First-principles data

With HSE06 (relaxed in HSE06), we obtain for interstitial H in amorphous InGaZnO4 (cooling rate of 3 × 10¹² K/s) (168-atom sample no. 5) (remark: a learned potential made the glass; not checked against measurements; the RPA puts such levels lower in energy) a transition level below conduction band (+1/-1, between each charge's most stable site, counting only the hydride at -1) of -0.71 eV and a transition level below conduction band (+1/-1, between each charge's most stable site) of -0.61 eV.